Crystal; Symmetry; Case; Method; Remark; Result
diamond cubic Si; Fd-3m; Pt on Si's site next to interstitial Li, net spin 1 μB at charge 0 and 2 μB at charge -1; HISS; "the spin is unsure; such barriers missed their lab check, and real ones can be far lower"; "classical thermal barrier for electron capture from the 1D configuration-coordinate model, starting charge state 0 0.13 eV; electron capture barrier from Marcus theory (initial charge state 0) 0.12 eV; activation barrier for capture of a hole at charge -1, Marcus model 1.82 eV"
rutile titanium(IV) oxide; P4₂/mnm; Hg_{Ti}, spin state with total moment 1 μB for defect charge +1 and 0 μB for defect charge 0; HISS; "one charge is never the lowest (negative U); depends on the cell's size; such barriers missed their lab check, and real ones can be far lower"; "classical thermal barrier for electron capture from the 1D configuration-coordinate model, starting charge state +1 0.77 eV; electron capture barrier from Marcus theory (initial charge state +1) 0.81 eV"
alpha-quartz germanium(IV) oxide; P3₁21; S_{O}, μ_tot(q = +2) = 0 μB, μ_tot(q = +1) = 1 μB, q = +2 in a metastable atomic configuration; HSE06; "the same atoms are lower as another defect; a lower electronic state was found; the carrier changes its orbital on the way; one vibration describes it poorly; such barriers missed their lab check, and real ones can be far lower"; "classical activation energy for hole capture at charge +1, from the CC diagram 0.49 eV; activation barrier for capture of a hole at charge +1, Marcus model 0.23 eV"
hafnium zirconate (HfZrO₄); Pc; Nᵢ, μ_tot(q = +3) = 0 μB, μ_tot(q = +2) = 1 μB, q = +2 in a metastable atomic configuration; HISS; "the carrier changes its orbital on the way; one vibration describes it poorly; the host also self-traps holes; such barriers missed their lab check, and real ones can be far lower"; "classical activation energy for hole capture at charge +2, from the CC diagram 0.01 eV; activation barrier for capture of a hole at charge +2, Marcus model 0.08 eV"
ZB gallium monoarsenide; -; nearest-neighbor V_{Ga}–Zn_{Ga} pair, spin state with total moment 1 μB for defect charge -1 and 0 μB for defect charge -2; HSE06; "the same atoms are lower as another defect; the spin is unsure; the pair isn't bound at some charges; from an extrapolated curve; such barriers missed their lab check, and real ones can be far lower"; "classical thermal barrier for electron capture from the 1D configuration-coordinate model, starting charge state -1 0.48 eV; electron capture barrier from Marcus theory (initial charge state -1) 0.58 eV; classical activation energy for hole capture at charge -2, from the CC diagram 0.24 eV; activation barrier for capture of a hole at charge -2, Marcus model 0.14 eV"
monoclinic hafnium(IV) oxide; P2₁/c; nearest-neighbor Oᵢ–Hᵢ pair, μ_tot(q = +1) = 0 μB, μ_tot(q = 0) = 1 μB, q = 0 in a metastable atomic configuration; HISS; "a lower electronic state was found; one charge is never the lowest (negative U); from an extrapolated curve; such barriers missed their lab check, and real ones can be far lower"; "classical thermal barrier for electron capture from the 1D configuration-coordinate model, starting charge state +1 0.06 eV; electron capture barrier from Marcus theory (initial charge state +1) 0.01 eV"
beta-gallium sesquioxide; -; Na_{Ga}, Ga site surrounded by 6 O atoms averaging 2.00 Å away, m_tot(q = -1) = 1 μB, m_tot(q = -2) = 0 μB; DD-r²SCAN; "the host also self-traps holes; from an extrapolated curve; such barriers missed their lab check, and real ones can be far lower"; classical activation energy for hole capture at charge -2, from the CC diagram 0.25 eV
3C-carborundum; F4̄3m; Ga_{Si}, spin state with total moment 1 μB for defect charge 0 and 0 μB for defect charge -1; HISS; such barriers missed their lab check, and real ones can be far lower; classical thermal barrier for electron capture from the 1D configuration-coordinate model, starting charge state 0 0.97 eV
rutile tin(IV) oxide; -; Si_{Sn}, spin state with total moment 1 μB for defect charge +1 and 0 μB for defect charge 0; HISS; "the carrier changes its orbital on the way; from an extrapolated curve; such barriers missed their lab check, and real ones can be far lower"; classical activation energy for hole capture at charge 0, from the CC diagram 0.02 eV
sapphire (aluminum(III) oxide); -; Ta_{Al}, spin state with total moment 2 μB for defect charge 0 and 3 μB for defect charge -1; r2SCAN; such barriers missed their lab check, and real ones can be far lower; "classical thermal barrier for electron capture from the 1D configuration-coordinate model, starting charge state 0 0.00 eV; electron capture barrier from Marcus theory (initial charge state 0) 0.00 eV"
α-quartz silicon(IV) oxide; -; nearest-neighbor Hᵢ–V_{Si} pair, net moment 1 μB in the 0 state and 0 μB in the -1 state, metastable atomic configuration in the 0 and -1 states; HISS; "from an extrapolated curve; such barriers missed their lab check, and real ones can be far lower"; classical activation energy for hole capture at charge -1, from the CC diagram 0.61 eV
wurtzite AlN; P63mc; Hf on Al's site, net spin 1 μB at charge 0 and 2 μB at charge -1; HSE06; "the spin is unsure; such barriers missed their lab check, and real ones can be far lower"; "classical thermal barrier for electron capture from the 1D configuration-coordinate model, starting charge state 0 0.15 eV; electron capture barrier from Marcus theory (initial charge state 0) 0.14 eV"
α-gallium mononitride; -; nearest-neighbor Fe_{Ga}–B_{Ga} pair, spin state with total moment 5 μB for defect charge 0 and 4 μB for defect charge -1; DD-r²SCAN; such barriers missed their lab check, and real ones can be far lower; "classical thermal barrier for electron capture from the 1D configuration-coordinate model, starting charge state 0 0.02 eV; electron capture barrier from Marcus theory (initial charge state 0) 0.02 eV; activation barrier for capture of a hole at charge -1, Marcus model 2.41 eV"
hexagonal lanthanum sesquioxide; -; Co_{La}, spin state with total moment 5 μB for defect charge +3 and 6 μB for defect charge +2; r2SCAN; "the same atoms are lower as another defect; may be a broken-symmetry spin state; the spin is unsure; one charge would lose its carrier to a band; the host also self-traps holes; from an extrapolated curve; such barriers missed their lab check, and real ones can be far lower"; "classical activation energy for hole capture at charge +2, from the CC diagram 0.25 eV; activation barrier for capture of a hole at charge +2, Marcus model 0.24 eV"
bixbyite diindium trioxide; -; nearest-neighbor V_{In}–Mg_{In} pair, at In sites with 6 O neighbors (average 2.18 Å) and 6 O neighbors (average 2.19 Å), spin moment 2 μB in the 0 charge state and 1 μB in the -1 charge state; HISS; "the carrier changes its orbital on the way; one vibration describes it poorly; the host also self-traps holes; from an extrapolated curve; such barriers missed their lab check, and real ones can be far lower"; classical activation energy for hole capture at charge -1, from the CC diagram 0.01 eV
magnesium monoxide (MgO); Fm3̄m; N_{O}, spin state with total moment 1 μB for defect charge +2 and 2 μB for defect charge +1; HSE06; "one charge is never the lowest (negative U); a lower electronic state was found; the carrier changes its orbital on the way; one vibration describes it poorly; from an extrapolated curve; such barriers missed their lab check, and real ones can be far lower"; classical activation energy for hole capture at charge +1, from the CC diagram 1.09 eV
zinc-blende ZnSe; -; Ag_{Zn}, spin state with total moment 1 μB for defect charge 0 and 0 μB for defect charge -1; DD-r²SCAN; "from an extrapolated curve; such barriers missed their lab check, and real ones can be far lower"; classical activation energy for hole capture at charge -1, from the CC diagram 0.30 eV
monoclinic zirconium(IV) oxide; -; Zrᵢ, spin state with total moment 1 μB for defect charge +1 and 0 μB for defect charge 0; DD-r²SCAN; such barriers missed their lab check, and real ones can be far lower; "classical thermal barrier for electron capture from the 1D configuration-coordinate model, starting charge state +1 0.06 eV; electron capture barrier from Marcus theory (initial charge state +1) 0.04 eV"
wurtzite ZnO; P63mc; S on O's site next to a vacancy of O, net spin 1 μB at charge +1 and 0 μB at charge 0; HSE06; "one charge is never the lowest (negative U); from an extrapolated curve; such barriers missed their lab check, and real ones can be far lower"; classical thermal barrier for electron capture from the 1D configuration-coordinate model, starting charge state +1 0.00 eV
rhombohedral lanthanum aluminium oxide; -; V_{Al}, spin state with total moment 1 μB for defect charge -2 and 0 μB for defect charge -3; HSE06; "one charge is never the lowest (negative U); the carrier changes its orbital on the way; such barriers missed their lab check, and real ones can be far lower"; "classical thermal barrier for electron capture from the 1D configuration-coordinate model, starting charge state -2 1.25 eV; activation barrier for capture of a hole at charge -3, Marcus model 0.02 eV"
InGaZnO4; P2/m; Sn on Ga's site next to Zn on Ga's site, with its cations ordered, net spin 1 μB at charge +1 and 0 μB at charge 0; r2SCAN; "one charge would lose its carrier to a band; depends on the cell's size; such barriers missed their lab check, and real ones can be far lower"; "classical thermal barrier for electron capture from the 1D configuration-coordinate model, starting charge state +1 1.44 eV; classical activation energy for hole capture at charge 0, from the CC diagram 0.13 eV"
beta-trisilicon tetranitride; -; nearest-neighbor V_{N}–P_{Si} pair, N site surrounded by 3 Si atoms averaging 1.74 Å away, m_tot(q = -1) = 1 μB, m_tot(q = -2) = 0 μB; r2SCAN; "one charge is never the lowest (negative U); the carrier changes its orbital on the way; such barriers missed their lab check, and real ones can be far lower"; "classical thermal barrier for electron capture from the 1D configuration-coordinate model, starting charge state -1 0.00 eV; electron capture barrier from Marcus theory (initial charge state -1) 0.00 eV"
diamond-cubic germanium; -; nearest-neighbor Fᵢ–V_{Ge} pair, spin state with total moment 2 μB for defect charge -1 and 1 μB for defect charge -2; HSE06; "the spin is unsure; a lower electronic state was found; from an extrapolated curve; such barriers missed their lab check, and real ones can be far lower"; "classical thermal barrier for electron capture from the 1D configuration-coordinate model, starting charge state -1 0.01 eV; electron capture barrier from Marcus theory (initial charge state -1) 0.01 eV; activation barrier for capture of a hole at charge -2, Marcus model 0.22 eV"